DFT results

Calculations on Cs2NaAsBr2Cl4 in I4/mmm with GGA-PBEsol yield a one-third of the trace of the high-frequency dielectric tensor of 3.568, an isotropically averaged refractive index n(λ → ∞) of 1.889 and a birefringence n∥ − n⊥ relative to the optic axis of 0.080.
Calculations on ScBiS3 in P21/m with GGA-PBEsol (remark: doubtful) yield a one-third of the trace of the high-frequency dielectric tensor of 9.168 and an isotropically averaged refractive index n(λ → ∞) of 3.028.
With GGA-PBEsol, we obtain for Ag2H6N2IBr in Pm a one-third of the trace of the high-frequency dielectric tensor of 4.039 and an isotropically averaged refractive index n(λ → ∞) of 2.010.
Calculations on CaInAlF6 in P312 with r²SCAN yield a one-third of the trace of the high-frequency dielectric tensor of 2.310, an isotropically averaged refractive index n(λ → ∞) of 1.520 and a birefringence n∥ − n⊥ relative to the optic axis of -0.011.
Calculations on Li2SnF6 in P-31m with AM05 yield a one-third of the trace of the high-frequency dielectric tensor of 2.200, an isotropically averaged refractive index n(λ → ∞) of 1.483 and a birefringence n∥ − n⊥ relative to the optic axis of 0.003.
With r²SCAN, we obtain for Be3Zn3TeSe5 in Cm a one-third of the trace of the high-frequency dielectric tensor of 6.238 and an isotropically averaged refractive index n(λ → ∞) of 2.498.
Calculations on Na3TeF in Pm-3m with EV93 yield a one-third of the trace of the high-frequency dielectric tensor of 3.855, an isotropically averaged refractive index n(λ → ∞) of 1.963 and a birefringence n∥ − n⊥ relative to the optic axis of 0.000.
Calculations on LaLuS2F2 in C2/m with r²SCAN yield a one-third of the trace of the high-frequency dielectric tensor of 5.310 and an isotropically averaged refractive index n(λ → ∞) of 2.304.
With r2SCAN+D3(BJ)-ATM, we obtain for ordered Cd0.25Zn0.75S0.75Se0.25 in R3m a one-third of the trace of the high-frequency dielectric tensor of 5.682 and an isotropically averaged refractive index n(λ → ∞) of 2.384.
With r²SCAN, we obtain for ordered Y2NBr2.5Cl0.5 in Cm a one-third of the trace of the high-frequency dielectric tensor of 3.948 and an isotropically averaged refractive index n(λ → ∞) of 1.987.
With GGA-PBEsol, we obtain for ScAsO4 in Cmmm (remark: doubtful) a one-third of the trace of the high-frequency dielectric tensor of 4.841 and an isotropically averaged refractive index n(λ → ∞) of 2.200.
With GGA-PBEsol, we obtain for KP3 in I4/mcm (remark: doubtful) a one-third of the trace of the high-frequency dielectric tensor of 6.870 and an isotropically averaged refractive index n(λ → ∞) of 2.621.
With r2SCAN+D3(BJ), we obtain for β-Al2TiO5 in Cmcm a one-third of the trace of the high-frequency dielectric tensor of 3.847 and an isotropically averaged refractive index n(λ → ∞) of 1.961. Measurements on it find a refractive index of 2.06 (at 589 nm, greatest principal value).
With GGA-PBEsol, we obtain for RbTe in Pbam (remark: doubtful) a one-third of the trace of the high-frequency dielectric tensor of 6.856 and an isotropically averaged refractive index n(λ → ∞) of 2.618.
Calculations on ordered CuIn0.5Al0.5S2 in I-42m with r2SCAN+D3(BJ)-ATM (remark: doubtful) yield a one-third of the trace of the high-frequency dielectric tensor of 6.843 and an isotropically averaged refractive index n(λ → ∞) of 2.616.
Calculations on KCuSe in Cmcm with N12 yield a one-third of the trace of the high-frequency dielectric tensor of 3.552 and an isotropically averaged refractive index n(λ → ∞) of 1.885.